Simulation summary

Calculations on polar Pca2₁ Hf$_{0.25}$Zr$_{0.75}$O$_2$ containing Y on 12.5% of cation sites together with compensating O-site vacancies on 3.12% of O sites (σ = 0, single SQS configuration, Zr$_{21}$Hf$_7$Y$_4$O$_{62}$) with DFT-r2SCAN (remark: a more distorted form of the stress-free polar phase is lower) yield a tr(ε^S)/3 (static, relative) of 25.6, a static dielectric tensor component ε$_{11}$ at fixed strain, with 1 along the long axis a of 22.0, a static dielectric constant along b at fixed strain of 25.1 and a static dielectric constant along the polar c axis at fixed strain of 29.7. With DFT-HSE06, we obtain for interstitial H near the Al$_2$O$_3$/Si(001) interface (0.2 Å into the Si from interface 2, the lower (001) face of Si against Al2O3, bonded to 1 O at charge +1, bonded to 1 Si at charge -1) (remark: one site in one model; a metastable level; this method missed its lab check; includes rebonding) an optical (vertical) transition level ε$_{opt}$(0→-1) above the valence band edge of Si of 1.32 eV, an E$_{relax}$ after vertical transition (0 → -1) of 1.31 eV and a configuration coordinate displacement ΔQ for the 0/-1 transition of 11.3 amu^½ Å. With transition-state theory on r²SCAN+rVV10, we obtain for the reaction O-[C4H12NSi]* + Ru(EtCp)2 → O-Ru(EtCp)* + [C4H12NSi]EtCp (Ru(EtCp)2 = bis(ethylcyclopentadienyl)ruthenium) at a full inhibitor layer of bis(dimethylamino)dimethylsilane (bound by SiMe2(NMe2)2 + H* → SiC4H12N* + C2H7N; 1.7 per nm²) on amorphous HfO$_2$ surface with an OH density of 6.7 nm⁻² (1.19 nm² slab cell, gas phase at 10 Pa) (remark: not checked against measurements; from a constrained structure, not a true saddle; one patch of a glass that a learned potential made; with estimated vibrations) a base-10 logarithm of the Arrhenius A factor for reaction from the adsorbed precursor state in s⁻¹ at 250 °C of 12.5 and a log10(k/s⁻¹) from the adsorbed state at 250 °C of -38.3. Calculations on an O atom (bonded to 2 In and 1 Ga; 2.53 Å from the defect) at an O vacancy holding two H (charge 0; as two H on metals; the missing O was bonded to 1 In and 2 Ga; nearest metals Ga at 1.9 Å, Ga at 2.0 Å, In at 2.3 Å, In at 3.2 Å and Ga at 3.2 Å) in amorphous In-Ga oxide (In:Ga = 3:1) with HSE06 on r²SCAN geometries (remark: such values missed their lab check; a learned potential made the glass) yield a ¹⁷O quadrupolar coupling constant C_Q of 5.54 MHz. Calculations on the gas-phase ion-pair formation e⁻ + NbEtF4 → NbF4⁻ + C2H5⁺ + e⁻ with r²SCAN-D4//ωB97X-D3(BJ) (remark: not checked against measurements) yield a thermodynamic threshold energy at 0 K of 9.16 eV. With DFT-HSE06, we obtain for a V$_{\mathrm{Hf}}$-V$_{\mathrm{O}}$ pair in HfSiO$_4$ (I4$_1$/amd, No. 141) (lowest-energy configuration for each charge state) (remark: not checked against measurements) an Ω$_{rel}$ at q = 0 of 6.2 Å³, a slope of the defect formation energy versus biaxial strain in the (001) plane (tensile positive) for charge state 0 of -50 meV/%, a lowest slope of formation energy vs. tensile strain among defect orientations, uniaxial stress along [100], charge 0 of -134 meV/% and a strain derivative of the defect formation energy for uniaxial stress along [100] (tensile strain positive), charge state 0, maximum over defect orientations of 86 meV/%. With optB88-vdW//rev-vdW-DF2, we obtain for the loss of one H atom from adsorbed CH$_3$NH$_2$ to the Al/Co-terminated CoAl(110) surface, leaving CH$_2$NH$_2$* and H* (remark: not checked against measurements) a reaction energy relative to isolated adsorbed species, without coadsorbate interactions of -0.07 eV. Calculations on an O atom (bonded to 2 Ga and 1 Zn; 2.84 Å from the defect) at an O vacancy holding two H (charge +2; as one H on metal and a hydroxyl; the missing O was bonded to 2 In, 1 Ga and 1 Zn; nearest metals Ga at 1.9 Å, In at 2.2 Å, In at 2.6 Å, Zn at 2.6 Å and Zn at 3.5 Å) in low-density amorphous InGaZnO$_4$ (4.75 g/cm³) with DFT-r2SCAN (remark: such values missed their lab check; a learned potential made the glass) yield a ¹⁷O quadrupolar coupling constant C_Q of 4.99 MHz and an electric field gradient asymmetry parameter of 0.50. Calculations on one Ni atom on free-standing monolayer 1H-MoS2 with one S vacancy in the upper face, at 4% biaxial tension with RPBE on r²SCAN+rVV10 geometries (remark: not checked against measurements; assumes that the spin changes freely) yield a crossing barrier from the upper face to the lower face, with the landed adatom as initial state of 2.70 eV and a through-sheet diffusion barrier from below, starting at the landing site of 1.71 eV. With transition-state theory on rev-vdW-DF2 with r²SCAN+rVV10's prefactor, we obtain for a single Rh adatom on bare wurtzite ZnO(10-10) (remark: the same calculation in r2SCAN+rVV10 missed its lab check on barriers) a hopping rate per path in the easiest direction at 25 °C of 2.4e+07 s⁻¹, a hopping rate per path in the easiest direction at 100 °C of 2.3e+08 s⁻¹, a hopping rate per path in the easiest direction at 250 °C of 3e+09 s⁻¹ and a hopping rate per path in the easiest direction at 400 °C of 1.2e+10 s⁻¹. With HSE06+rVV10 on r²SCAN+rVV10 geometries, we obtain for single Mg atom on suspended single-layer 1H-WSe$_2$ with one V_Se in the top face (remark: the same calculation in r2SCAN+rVV10 missed its lab check; the top is a crossing of two electronic states) a saddle-point energy for permeation relative to the free atom of 2.90 eV and an energy at the through-sheet saddle point with respect to an adatom on the defect-free sheet of 3.20 eV. Calculations on the loss of one H atom from adsorbed AlH$_3$Cl to the Al/Rh-terminated RhAl(110) surface, leaving AlH$_2$Cl* and H* with harmonic transition-state theory on rev-vdW-DF2 (remark: this method missed its lab check on barriers) yield a 200 °C forward rate constant, log10(k/s⁻¹) of 12.8, a 300 °C forward rate constant, log10(k/s⁻¹) of 12.8, a 400 °C forward rate constant, log10(k/s⁻¹) of 12.9 and a 300 °C reverse rate constant per site at unit coverages, log10(k/s⁻¹) of 7.7. With transition-state theory on r²SCAN-D4//PBE0-D3(BJ), we obtain for the gas-phase reaction GeCl3(OiPr) → GeCl3(OH) + propene (remark: not checked against measurements) a log10 of the HPL rate constant k∞ in s⁻¹ at 200 °C of -8.8, a log10 of the HPL rate constant k∞ in s⁻¹ at 300 °C of -4.8 and a log10 of the HPL rate constant k∞ in s⁻¹ at 400 °C of -2.0. With LDA on r²SCAN+rVV10 geometries, we obtain for a freestanding (011)-oriented Hf$_{0.5}$Zr$_{0.5}$O$_2$ thin film 8 cation layers thick, cut from the ferroelectric orthorhombic Pca2_1 phase (polar axis c, Hf and Zr in alternate planes, with 2 × (F⁻ added on the positive face and O replaced by F on the negative face) per 37 Å² cell, faces named by its polarization as cut) (remark: not checked against measurements) a bulk energy of the parent phase with respect to monoclinic P21/c bulk of 43.3 meV per cation. Calculations on the gas-phase reaction Zr(N(CH3)2)3Cp → Zr(N(CH3)2)2Cp + N(CH3)2 with rev-vdW-DF2//PBE0-D3(BJ) (remark: not checked against measurements) yield a reaction enthalpy at 298 K of 339.8 kJ/mol. With DFT-r2SCAN, we obtain for Lu$_3$Ru$_2$Ge$_3$ (Cmcm, No. 63) (r2SCAN-relaxed structure, a < b < c) an areal ballistic conductance for transport normal to the (001) plane of 0.165 ×10¹⁵ S/m², an areal ballistic conductance for transport normal to the (100) plane of 0.311 ×10¹⁵ S/m², an areal ballistic conductance for transport normal to the (010) plane of 0.201 ×10¹⁵ S/m², an areal ballistic conductance for transport normal to the (110) plane of 0.295 ×10¹⁵ S/m², an areal ballistic conductance for transport normal to the (101) plane of 0.301 ×10¹⁵ S/m² and an areal ballistic conductance for transport normal to the (011) plane of 0.189 ×10¹⁵ S/m².